First-principles data

r2SCAN+U, Reuss's bound at 300 K run on Mn3Al8O18 (R-3, rhombohedral) finished: r2SCAN+U Reuss bulk modulus BR at room temperature = 240.4 GPa